## MgSn₄Te₅ (#166)
r²SCAN+rVV10 results
interband ε_2 at 0.5 eV: 1.8
interband ε_2 at 0.75 eV: 4.6
interband ε_2 at 1 eV: 12
interband ε_2 at 1.25 eV: 25
interband ε_2 at 1.5 eV: 50
interband ε_2 at 2 eV: 48

## Au₂AgIn (#119)
r²SCAN results
interband ε_2 at 3 eV: 5.0
interband ε_2 at 5 eV: 4.0

## BaRh₄Ge₆ (#121)
r²SCAN results
interband ε_2 at 0.5 eV: 26
interband ε_2 at 0.75 eV: 15
interband ε_2 at 1 eV: 15
interband ε_2 at 1.25 eV: 13
interband ε_2 at 1.5 eV: 20
interband ε_2 at 2 eV: 21

## Ta₂NiB₂ (#71)
r²SCAN results
interband ε_2 at 3 eV: 15
interband ε_2 at 5 eV: 11